formula & symmetry & system & theory & result \\
\hline
ZrHfNbN3 & No. 156 & - & MACE-MPA-0 (machine-learned potential) & lowest q = 0 optical phonon frequency ν_opt (minus sign if imaginary) 83.98 1/cm \\
Mg3ZnO2S2 & C2 & - & DFT (PBEsol) & lowest q = 0 optical phonon frequency ν_opt (minus sign if imaginary) 119.0 1/cm; mean clamped-ion dielectric constant 4.431; long-wavelength refractive index n_∞ averaged over polarisation directions 2.105 \\
Y2RuP & No. 38 & - & PET-OMAD-S (machine-learned potential) & lowest q = 0 optical phonon frequency ν_opt (minus sign if imaginary) 120.9 1/cm \\
InGa2Sb3 & No. 20 & - & PET-OMat-S (machine-learned potential) & lowest q = 0 optical phonon frequency ν_opt (minus sign if imaginary) 39.34 1/cm; Tr(κ_L)/3 at 300 K 9.184 W/m·K; isotopically pure lattice thermal conductivity κ_pure at 300 K, averaged over x, y and z 9.242 W/m·K \\
alpha-Ti & P63/mmc & +4.5% shear strain between [11-20] and [1-100] & hybrid DFT (HSE06) & lowest q = 0 optical phonon frequency ν_opt (minus sign if imaginary) 44.95 1/cm \\
Hf2NbGe & No. 123 & - & PET-OMAD-S (machine-learned potential) & lowest q = 0 optical phonon frequency ν_opt (minus sign if imaginary) 92.82 1/cm \\
Pb5C4Ge & No. 119 & +1% biaxial strain in the (001) plane & DFT (r2SCAN) & lowest q = 0 optical phonon frequency ν_opt (minus sign if imaginary) 31.68 1/cm \\
kesterite Ag2ZnSiS4 & - & - & r²SCAN+D3(BJ)-ATM & lowest q = 0 optical phonon frequency ν_opt (minus sign if imaginary) 29.76 1/cm; mean clamped-ion dielectric constant 5.911; long-wavelength refractive index n_∞ averaged over polarisation directions 2.431; n_e − n_o -0.078 \\
TlGeI3 & R-3 & - & DFT (r2SCAN) & lowest q = 0 optical phonon frequency ν_opt (minus sign if imaginary) 14.12 1/cm \\
Hf2TiSe3Te3 & No. 156 & at 2 GPa & rVV10 & lowest q = 0 optical phonon frequency ν_opt (minus sign if imaginary) 23.66 1/cm \\
Rb2BaCd2O4 & No. 12 & - & hybrid DFT (HSE06) & lowest q = 0 optical phonon frequency ν_opt (minus sign if imaginary) 54.77 1/cm \\
KGdTe2 & No. 166 & +0.8% uniaxial strain along [0001] & PET-OMat-S (machine-learned potential) & lowest q = 0 optical phonon frequency ν_opt (minus sign if imaginary) 83.49 1/cm \\
GaAl3P2Bi2 & No. 160 & - & DFT (LDA) & lowest q = 0 optical phonon frequency ν_opt (minus sign if imaginary) 30.26 1/cm \\
ZrN & P-62m & - & DFT (r2SCAN) & lowest q = 0 optical phonon frequency ν_opt (minus sign if imaginary) 131.3 1/cm \\
MgCdHg4Te6 & No. 156 & +1.5% biaxial strain in the (0001) plane & GAM & lowest q = 0 optical phonon frequency ν_opt (minus sign if imaginary) 14.87 1/cm \\
ZrMo2SiC4 & No. 156 & - & DFT (PBEsol) & lowest q = 0 optical phonon frequency ν_opt (minus sign if imaginary) 83.32 1/cm \\